First-principles data

1. the reaction Al(dmap)Cl2* → Al(dmap)Cl* + Cl* on Al-terminated NiAl(100), dmap: 1-dimethylamino-2-propoxide: RPBE//rev-vdW-DF2 forward activation barrier from the adsorbed reactant 0.04 eV, E_TS relative to the gas-phase reactant -0.98 eV
2. ligand dissociation Rh(C2H4)2(acac)* → acac* + Rh(C2H4)2* on the (100) facet of Rh, acac: acetylacetonate: r2SCAN+rVV10//rev-vdW-DF2 (remark: the same calculation in rev-vdW-DF2 missed its lab check; DFT didn't follow the whole path) forward activation barrier from the adsorbed reactant 0.91 eV, E_TS relative to the gas-phase reactant -2.83 eV
3. the reaction RuCl4* → RuCl3* + Cl* on Ru(0001) precovered with 11.8 H per nm², 1.02 nm² cell: rev-vdW-DF2 (remark: this method missed its lab check on clean surfaces' barriers) forward activation barrier from the adsorbed reactant 0.29 eV, E_TS relative to the gas-phase reactant -3.72 eV, coverage-induced shift of the transition-state energy from its clean-surface value, both relative to the gas phase 2.20 eV
4. the reaction NH3* → NH2* + H* on Mo(321) precovered with 1.8 acac per nm², 1.67 nm² cell, acac: acetylacetonate: RPBE//rev-vdW-DF2 (remark: the layer has a lower arrangement that the search missed) forward activation barrier from the adsorbed reactant 0.88 eV, activation energy of the reverse reaction from the separately adsorbed products 1.62 eV
5. CH3CH(CH2)CH3(ads) → CH3C(CH2)CH3(ads) + H(ads) on RuAl(110) with mixed Al/Ru termination: rev-vdW-DF2 (remark: this method missed its lab check) forward activation barrier from the adsorbed reactant 0.09 eV
6. reaction (Cp)* → cyclo[CCHCHCHCH]* + H* on Sc/Si-terminated ScSi(010) (axes c < a < b): RPBE//rev-vdW-DF2 forward activation barrier from the adsorbed reactant 1.72 eV
7. the reaction SiHCl3* → SiHCl2* + Cl* on Si-terminated tetragonal MoSi2(112) precovered with 4.0 PF3 per nm², 1.24 nm² cell: RPBE//rev-vdW-DF2 (remark: an adsorbed state may be short-lived; the layer has a lower arrangement that the search missed; the search may have missed a lower arrangement of the layer; only an estimate, as no saddle converged; the reactant is unbound in this method, so this means little) forward activation barrier from the adsorbed reactant 1.20 eV
8. reaction Si3H8* → SiH3SiH2SiH2* + H* on Si-terminated C54-TiSi2(111) precovered with 3.9 (Cp) per nm², 1.82 nm² cell: r2SCAN+rVV10//rev-vdW-DF2 (remark: the same calculation in rev-vdW-DF2 missed its lab check on clean surfaces' barriers; it may split as it lands; the layer has a lower arrangement that the search missed; the barrier may be too high, as the path starts above the reactants' lowest state; the barrier may be too low, as DFT didn't follow the whole path) forward activation barrier from the adsorbed reactant 1.81 eV
9. the reaction Hf(N(CH3)2)2Cp(NH)* → Hf(N(CH3)2)Cp(NH)* + N(CH3)2* on Hf/N-terminated HfN(100): RPBE//rev-vdW-DF2 forward activation barrier from the adsorbed reactant 0.44 eV
10. bond scission Rh(CH2CHCH2)(CO)* → Rh(CH2CHCH2)* + CO* on Si-terminated MnP-structure RhSi(011) (b < a < c) bearing 15.2 Si per nm², 1.58 nm² cell: rev-vdW-DF2 (remark: this method missed its lab check on clean surfaces' barriers; the surface itself rearranges) forward activation barrier from the adsorbed reactant 0.40 eV, activation energy of the reverse reaction from the separately adsorbed products 0.45 eV
11. reaction AlH3(N(CH3)3)* → AlH2(N(CH3)3)* + H* on Al-terminated Al3Ti(110) precovered with 7.1 Br per nm², 1.4 nm² cell: r2SCAN+rVV10//rev-vdW-DF2 (remark: the same calculation in rev-vdW-DF2 missed its lab check on clean surfaces' barriers; the surface itself rearranges; an adsorbed state may be short-lived; the layer has a lower arrangement that the search missed; the layer rearranges into a higher form than its reference, and a lower one may exist; the search may have missed a lower arrangement of the layer; may include a further rebuilding of the surface) forward activation barrier from the adsorbed reactant 0.35 eV
12. reaction Ti(N(CH3)2)Cl2* → Ti(N(CH3)2)Cl* + Cl* on Si/Ti-terminated Ti5Si3(0001): rev-vdW-DF2 (remark: this method missed its lab check; the program warned about an electronic state) forward activation barrier from the adsorbed reactant 0.41 eV
13. Si2Cl6(ad) → 2 SiCl3(ad) on Si-terminated CoSi2(111), precovered with 16.1 Si per nm², 1.12 nm² cell: optB88-vdW//rev-vdW-DF2 (remark: the same calculation in rev-vdW-DF2 missed its lab check on clean surfaces' barriers; a lower path, on which other bonds change too, may exist; only an estimate, as no saddle converged) forward activation barrier from the adsorbed reactant 1.40 eV, E_TS relative to the gas-phase reactant 0.77 eV
14. WOF4(ads) → WOF3(ads) + F(ads) on tetragonal WSi2(112) (Si termination, F precoverage 14.5 nm⁻²), 1.24 nm² cell: rev-vdW-DF2 (remark: this method missed its lab check on clean surfaces' barriers; the surface itself rearranges; the layer has a lower arrangement that the search missed; the layer rearranges into a higher form than its reference, and a lower one may exist; may include a further rebuilding of the surface) forward activation barrier from the adsorbed reactant 1.97 eV
15. decomposition of adsorbed Ta(CH3)2(NH)Cl2 to adsorbed Ta(CH3)2NCl2 and adsorbed H on the nitrogen-terminated (10-11) face of ε-TaN: optB88-vdW//rev-vdW-DF2 (remark: the same calculation in rev-vdW-DF2 missed its lab check; the barrier may be far too high, as the path may not begin at the reactant's lowest pose) forward activation barrier from the adsorbed reactant 0.95 eV
16. elementary step CCHCHCHC* → CCHCHCC* + H* over Al/Co-terminated CoAl(110) with 13.2 Al adatoms per nm², 0.91 nm² cell: RPBE//rev-vdW-DF2 (remark: the surface itself rearranges) forward activation barrier from the adsorbed reactant 1.57 eV, activation energy of the reverse reaction from the separately adsorbed products 1.12 eV, coverage-induced shift of the transition-state energy from its clean-surface value, both relative to the gas phase 0.74 eV